Calculated properties

Compound & Space group & Theory & Remark & Energy of formation [eV per atom] \\
\hline
C1 Ge2 Si2 Sn1 & P3m1, trigonal & LDA & doubtful: it includes the strain energy of another functional's geometry & 0.45 \\